[DFT-PBEsol] Sb3AsS3 [P21/m]: G_VRH = 17.09 GPa, Young's modulus E in the Hill approximation = 42.78 GPa, isotropic Poisson ratio (VRH) = 0.252, longitudinal sound velocity v_l (polycrystalline) = 3.201 km/s, polycrystalline transverse sound velocity = 1.844 km/s, θ_D from elastic constants = 207.6 K